1. (001) facet of θ-CuAl2, Al-terminated, with adsorbed CO, surface cell area 1.46 nm²: rev-vdW-DF2 work function (0.7 per nm²) 4.15 eV, mean Bader charge per adsorbate (0.7 per nm²) -2.55 e
2. C2H5 adsorbed on Ru(0001), surface cell area 1.02 nm²: rev-vdW-DF2 work function (4.9 per nm²) 3.69 eV, mean Bader charge per adsorbate (4.9 per nm²) -0.30 e, work function (5.9 per nm²) 3.65 eV, mean Bader charge per adsorbate (5.9 per nm²) -0.30 e, work function (6.9 per nm²) 3.77 eV, mean Bader charge per adsorbate (6.9 per nm²) -0.29 e
3. CH3 adlayer on the Si-terminated CoSi2 (111) facet, surface cell area 1.12 nm²: rev-vdW-DF2 (remark: the surface itself rearranges; at best metastable in rev-vdW-DF2; a forced packing, past saturation) work function (13.5 per nm²) 3.37 eV, mean Bader charge per adsorbate (13.5 per nm²) -0.63 e
4. zirconium mononitride in #225, free-standing (100) slab, 0.92 nm thick,, 4 ML thick: PBEsol on rescaled r2SCAN geometries (remark: this method missed its lab check on elements' work functions) work function 2.19 eV
5. NH adlayer on the Al-terminated Al3Ta (110) facet, surface cell area 1.4 nm²: rev-vdW-DF2 work function (0.7 per nm²) 3.87 eV, mean Bader charge per adsorbate (0.7 per nm²) -1.52 e, work function (2.2 per nm²) 3.60 eV, mean Bader charge per adsorbate (2.2 per nm²) -1.53 e, work function (4.3 per nm²) 3.25 eV
6. layer of adsorbed (CH3)3CN on Si-terminated hexagonal MoSi2(10-11), surface cell area 1.78 nm²: rev-vdW-DF2 (remark: the surface itself rearranges) work function (5.6 per nm²) 2.29 eV, mean Bader charge per adsorbate (5.6 per nm²) -1.53 e
7. nickel disilicide in #225, free-standing (100) slab, 1.26 nm thick,, 9 atomic layers, symmetric Si termination: DFT-r2SCAN (remark: this method missed its lab check on elements' work functions) work function 4.83 eV
8. fully strained (unrelaxed in-plane) epitaxial Al layer on Fe(100), overlayer coverage Θ = 1 monolayer: r2SCAN+rVV10 work function 3.86 eV, shortest distance from the first layer to substrate Fe 2.46 Å, Bader charge per atom of the first layer 0.95 e, magnitude of the top layer's Hirshfeld spin moment per atom 0.00 μB
9. pseudomorphic Os on Ir(100), 2 monolayers: r2SCAN+rVV10 work function 5.31 eV, shortest distance from the first layer to substrate Ir 2.75 Å, Bader charge per atom of the first layer 0.20 e, magnitude of the top layer's Hirshfeld spin moment per atom 0.00 μB, top layer's d-band centre relative to the Fermi level -1.60 eV
10. fully strained (unrelaxed in-plane) epitaxial Ag layer on Pt(111), film thickness of 2 monolayers: r2SCAN+rVV10 (remark: the slab's magnetism may be an artefact) work function 4.67 eV, shortest distance from the first layer to substrate Pt 2.85 Å, Bader charge per atom of the first layer 0.13 e, magnitude of the top layer's Hirshfeld spin moment per atom 0.00 μB, top layer's d-band centre relative to the Fermi level -4.54 eV
11. clean copper (111) surface, inhibitor layer of CF3COOH (bound by CF3COOH → C2O2F3* + ½ H2), 1.48 nm² periodic slab, molecular surface concentration 0.7 nm⁻²: r2SCAN+rVV10 work function 5.30 eV
12. Pt in Fm-3m, free-standing 0.93 nm diameter [111] nanowire, 31 atoms per repeat: r2SCAN on rescaled PBEsol geometries (remark: this method missed its lab check on elements' work functions) work function 5.36 eV